First-principles data

Within r2SCAN+rVV10, amorphous Hf52Mg30Ta18 oxide (remark: a learned potential made the glass) is found to have a density of 7.975 g/cc, an elastic modulus (E) of 139.686 GPa, a mean cationic coordination number ⟨CN⟩ of 5.953, an average nearest-neighbor bond length of 2.068 Å and a formation energy E_f of -3.417 eV/atom.